Simulation summary

SiHCH₃* → CH₃* + SiH* on Cu(111); RPBE//rev-vdW-DF2 (remark: not checked against measurements); reaction energy E_rxn, non-interacting separate adsorbates: 1.08 eV
polar orthorhombic (Pca21) HfO2 with Gd on 6.25% of the cation sites, Ce on 3.12% of the cation sites and compensating vacancies on 1.56% of the O sites, stress-free, one quasi-random Hf29Gd2CeO63 cell; r2SCAN+rVV10 (remark: not checked against measurements); lattice parameter a: 5.257 Å; lattice constant b: 5.051 Å; lattice constant c: 5.090 Å
non-polar orthorhombic (Pbcn) HfO2, clamped to the polar phase's (011) plane at +3% biaxial strain, in its own lowest orientation; DFT-r2SCAN (remark: not checked against measurements); energy difference from the polar Pca2_1 film, E − E_film(Pca2_1): 2.4 meV per formula unit
isolated neutral P–Nb atom pair, lowest-energy electronic solution found, interaction potential in units of the bare nucleus–nucleus Coulomb energy; scalar-relativistic r2SCAN (remark: not checked against measurements); Coulomb screening factor for atoms 1.8 Å apart: -0.000313; Coulomb screening factor for atoms 2 Å apart: -0.000798
amorphous indium gallium oxide with an atomic In:Ga ratio of 3:1, Ga atom (bonded to 5 O at 1.82 to 2.06 Å), pristine structure from quench run 2; DFT-r2SCAN (remark: such values missed their lab check; a learned potential made the glass); C_Q(⁷¹Ga): -17.5 MHz; asymmetry η_Q of the quadrupole coupling tensor: 0.50
amorphous In-Ga-Zn-O (In:Ga:Zn = 10:1:1), In atom (bonded to 6 O at 2.10 to 2.32 Å) (the higher in coupling of 2 such), pristine structure from quench run 2; HSE06 on r2SCAN geometries (remark: such values missed their lab check, which had only other elements; a learned potential made the glass); ¹¹⁵In nuclear quadrupole coupling constant (C_Q): 143 MHz
gas-phase reaction TiPhCl3 → TiCl3 + Ph; a collision-limit estimate on CCSD(T)//PBE0-D3(BJ) (remark: not checked against measurements); upper bound on log10(k∞/s⁻¹) at 200 °C: -11.0; upper bound on log10(k∞/s⁻¹) at 300 °C: -5.8; upper bound on log10(k∞/s⁻¹) at 400 °C: -2.1
reaction 2 NH2* → NH3* + NH* on Hf/N-terminated HfN(100); harmonic transition-state theory on RPBE//rev-vdW-DF2 (remark: the program warned about an electronic state); log10 of the forward rate constant in s⁻¹ at 200 °C, per site at unit coverages: 6.5; log10 of the forward rate constant in s⁻¹ at 300 °C, per site at unit coverages: 8.1; log10 of the forward rate constant in s⁻¹ at 400 °C, per site at unit coverages: 9.2